First-principles data

Compound  Space group  System  Functional  Remark  Result
SrPdSi3  I4mm  (100) surface, 8.5 Å film  r²SCAN+SOC  doubtful  density of states within about 0.2 eV of the Fermi level 0.336 states/eV per atom
tetragonal Co4 Mn1  #87  (110) facet, 7.7 Å film  r2SCAN  -  mean distance to the nearest neighbour 2.378 Å; distance between the film's outermost nuclei 6.704 Å; shortest distance between two atoms 2.291 Å
orthorhombic Mg2 S2 Se1 Zn1  #36  (110) facet, 6.0 Å film  HSE06  -  computed smallest direct gap 4.017 eV
Mg2PtPd  Cmmm  neutral Mg vacancy, 32-atom cell, from the pure elements  PBEsol  -  formation energy 2.64 eV
rhombohedral In4 Rh3  #166  -  SCAN+rVV10  -  density of states within about 0.2 eV of the Fermi level 0.475 states/eV per atom
Pt5SSe5Te4  P3m1  Bi substituting for Se (site 2 of 5), 1 in 15  r²SCAN+rVV10  -  density of states within about 0.4 eV of the Fermi level 0.287 states/eV per atom
monoclinic Ba1 N2 O4 Sr1 Ta2  #8  -  r2SCAN  -  hole mass (harmonic mean over directions) 0.387 m_e; median energy of the optical transitions 5.577 eV
Cs2K2ZnBiSb  R3m  -  TPSSh  -  computed band gap 1.36 eV
tetragonal Au1 Pt12 Sb3  #123  neutral Pt vacancy defect (site 1 of 5), 32-atom cell  OFR2  -  density of states within about 0.4 eV of the Fermi level 0.497 states/eV per atom
tetragonal Au1 In2 Pd1  #123  (110) facet, 9.4 Å film  LDA  doubtful: the k-mesh, or the interpolation on it, may be too coarse  work function 4.60 eV
trigonal Al3 Ni2 Ru1  #164  Ge dopant on an Al site (next to 6 Ni and 2 Ru), 1 in 18  r²SCAN+rVV10  -  density of states within about 0.4 eV of the Fermi level 0.492 states/eV per atom
rhombohedral Al1 O6 Pb2 Ta1  #148  neutral Ta-on-Pb antisite, 40-atom cell, from the pure elements  HSE06  doubtful: it includes the strain energy of another functional's geometry  formation energy 2.93 eV